Task: estimate the r2SCAN+rVV10 result for Zr(NMe2)4 adsorbed on amorphous HfO2 with 6.7 OH per nm² (coverage 0.84 per nm², intact) (remark: one small patch, and a learned potential made the glass; at best metastable, as a reacted form is lower in r2SCAN+rVV10; a bond of the surface opens).
Answer: min. d(N–Hf), adsorbate N to surface Hf 2.32 angstrom, min. d(Zr–O), adsorbate Zr to surface O 2.17 angstrom, d_min(H···N) for O-H···N hydrogen bonds donated by the surface 1.90 angstrom, largest change in Zr–N bond distance upon adsorption 0.233 angstrom and largest change in C–N bond distance upon adsorption 0.023 angstrom